[DFT (r2SCAN)] Rb2PtC2 (P-3m1), (21-30) surface, Rb-terminated, with PtC2 beneath: filled surface-state level above Ev = 0.82 eV, direction-averaged surface stress (tensile positive) = 0.2 N/m
[r2SCAN+rVV10] Cs3HgCl5 (Pnma), (011) surface, ending in Cl over Cl and Cs, from the bulk band edges: E_vac − E_VBM = 6.8 eV
[PBE0] alpha-Al2O3, N-N pair (N_{O}–N_{O}): association energy for N_{O}^• + N_{O}^• ⇌ (N_{O}-N_{O})^•• (> 0 is attractive) = 2.88 eV, association energy for N_{O}^× + N_{O}^• ⇌ (N_{O}-N_{O})^• (> 0 is attractive) = 2.04 eV, association energy for N_{O}^× + N_{O}^× ⇌ (N_{O}-N_{O})^× (> 0 is attractive) = 0.97 eV, association energy for N_{O}′ + N_{O}^× ⇌ (N_{O}-N_{O})′ (> 0 is attractive) = 0.31 eV, association energy for N_{O}′ + N_{O}′ ⇌ (N_{O}-N_{O})′′ (> 0 is attractive) = -0.45 eV
[DD-RSH-CAM] Mg2HgSe3 (Cc), H at an interstitial site: charge-state transition level (+/-) referenced to the VBM = 2.30 eV, charge-state transition level (+/-) under the CBM = 0.53 eV
[DFT (r2SCAN)] Y3Co2Ge4 (C2/m), (001) surface, terminated by half a layer of Ge, with Y beneath: work function φ = 3.6 eV
[DFT (r2SCAN)] YAuGe (P6_3mc), (10-12) surface, Au-terminated, with Ge and 2 Y beneath: work function φ = 3.7 eV
[DFT (r2SCAN)] SrPtIn (Pnma), neutral Sr vacancy, Sr-rich: formation energy of the unrelaxed defect = 3.06 eV, Δμ_tot = 0.0 Bohr magnetons
[r2SCAN with HSE06 band edges] ordered Sc0.5Al0.5N (Pmc2_1), N self-interstitial, in the growth environment that most promotes this defect: formation energy with the Fermi level at midgap = 2.52 eV